Computed values

| Compound | Space group | System | expt. | Theory | Remark | Result |
|---|---|---|---|---|---|---|
| In₄SeS | Amm2, no. 38 | - | - | DFT (r2SCAN) | - | volume 25.8 Å³ per atom |
| rock-salt vanadium carbide | - | - | band gap 0 eV (NaCl type, a metal, no gap) | MS2 | - | calculated band gap 0.00 eV |
| HfTiI5Br | Amm2 | 2 + 2 superlattice | - | DFT (LDA) | doubtful: it includes the strain energy of another functional's geometry | energy of formation -1.44 eV per atom |
| BaSrO2 | P-6m2 | 3 + 3 superlattice | - | hybrid DFT (HSE06) | - | density 5.730 g/cm³; mean distance to the nearest neighbour 2.646 Å; lattice constant a 3.661 Å; lattice constant c 19.25 Å; mean distance from Ba to its 6 nearest neighbours 2.695 Å; mean distance from Sr to its 6 nearest neighbours 2.613 Å |